r2SCAN predicts that Ni at the Σ13 (510)[001] symmetric tilt grain boundary in fcc Cu (substituting on the most open Cu site, one solute atom per 0.98 nm²) (remark: this method missed its lab check) has an energy of the segregated solute minus that of the solute on a substitutional site in bulk Cu of 0.27 eV.